- HZO (Pc, #7), (V_O + Ta_Hf) complex, polar orthorhombic phase, Hf and Zr in alternate (001) planes, charge 0, spin 1/2, on the O site with 2 Hf and 2 Zr at a mean 2.19 Å, about C1 symmetry, nucleus: Zr with 6 O at 2.07 to 2.21 Å, 3.32 Å from the atom with the most spin: PBEsol on HSE06 geometries (remark: not checked against measurements) CQ(⁹¹Zr) -40.9 MHz
- monoclinic ZrO2 (P21/c), Sr on Zr's site next to Ta on Zr's site, charge -2, spin 1/2, about C1 symmetry, nucleus: Zr with 7 O at 1.99 to 2.32 Å, 3.92 Å from the atom with the most spin: r2SCAN on HSE06 geometries (remark: not checked against measurements) CQ(⁹¹Zr) -35.5 MHz